First-principles data

According to r2SCAN+rVV10 with HSE06 band edges, the Sb_Sn defect in Ba₃S₄SnTe (Cmcm) (remark: further charges may be stable) has a full width at half maximum of the emission band at room temperature for hole capture at charge -1 of 0.48 eV.
According to DFT-HSE06, the F_O defect in strontium calcium oxide SrCa₅O₆ (C2/m) (crystallographic position 8j, x/a = 0.24, y/b = 0.33, z/c = 0.75) has a (+/0) charge transition level above the VBM of 5.16 eV and a (+/0) charge transition level below the CBM of 0.03 eV.
At the DFT-r2SCAN level, aluminum (Fm3̄m) shows a distance between nearest aluminum atoms of 2.82 Å.
According to DFT-r2SCAN, the (001) surface of As₄GeSnZn₂ (I4̄) (terminated by half a plane of As, with ZnGe beneath and, on the other side, terminated by half a plane of As, with ZnSn beneath) has a γ_avg of 0.78 J/m² and a half the trace of the mean surface stress tensor (tensile positive) of 0.9 N/m.
According to r2SCAN+rVV10 with HSE06 band edges, Mg on Cu's site in CuC2N3 (Cmcm) has a zero-phonon line (ZPL) for hole capture at q = 0 of 3.17 eV, a reorganisation energy λ for hole capture by a centre of charge 0 of 0.78 eV, a luminescence band maximum for radiative capture of a hole by the defect with charge 0 of 2.39 eV and a full width at half maximum of the emission band at room temperature for hole capture at charge 0 of 0.52 eV.
According to r2SCAN with HSE06 band edges, interstitial H in monoclinic Cu2SiS3 (Cc) has a (+/−) charge transition level above the VBM of 0.94 eV and a (+/−) charge transition level below the CBM of 1.51 eV.
At the DFT-r2SCAN level, the (001) surface of B-niobium pentoxide (C2/c) (O-terminated, with O beneath) shows an outward relaxation of surface O atoms relative to the slab center of 0.10 Å.
According to DFT-HSE06, the (101̄1) surface of potassium hexafluoroarsenate (R3̄) (terminated by half a plane of K, with F beneath, from the bulk band edges) has an IP of 9.44 eV.
At the DFT-r2SCAN level, the (001) surface of As₄SiSnZn₂ (I4̄2m) (terminated by half a plane of Zn, with 2 As beneath, from the bulk band edges) shows an electron affinity of 4.12 eV.
At the DFT-HSE06 level, the (0001) surface of indium gallium oxide InGaO₃ (R3̄) (Ga-terminated, with 3 O beneath, from the bulk band edges) shows an electron affinity of 4.33 eV.
At the DFT-HSE06 level, O vacancy in Zn2TiO4 (P4322) (site 8d at 0.02 0.26 0.25) (remark: further charges may be stable) shows a (2+/0) charge transition level above the VBM of 2.91 eV and a (2+/0) charge transition level below the CBM of 1.25 eV.
According to DFT-r2SCAN, the (100) surface of intermetallic Ca₈In₃ (P1̄) (Ca-terminated, with Ca and Ca₂In₂ beneath) has an electron work function of 2.82 eV.
According to r2SCAN with HSE06 band edges, the Vac_Mo defect in layered hexagonal MgMoN₂ (remark: further charges may be stable) has an emission FWHM at room temperature for electron capture in charge state -1 of 0.25 eV.
At the RPA+ on HSE06's orbitals level, copper hopping between interstitial positions in θ-alumina (q=+1) (remark: In this method r2SCAN's two structures are level within 0.03 eV, so they probably aren't its own minimum and saddle, and its own barrier may be higher; this method missed its lab check) shows a migration energy along the [0 1 0] direction of 0.03 eV.
At the r2SCAN with HSE06 band edges level, the Hᵢ defect in kesterite-type copper zinc germanium sulfide (under the most favorable growth conditions for the defect) shows an E_f(q = +1, E_F = E_VBM) of 0.91 eV, an E_f(q = 0, E_F = E_VBM) of 2.54 eV and an E_f(q = -1, E_F = E_VBM) of 3.31 eV.
According to DFT-r2SCAN, the (101) surface of Mg4ZnO5 (C2/m) (ending in Mg4ZnO5 over Mg4ZnO5) has an outward relaxation of surface O atoms relative to the slab center of 0.02 Å, an outward relaxation of surface Mg atoms relative to the slab center of -0.03 Å and an outward relaxation of surface Zn atoms relative to the slab center of -0.01 Å.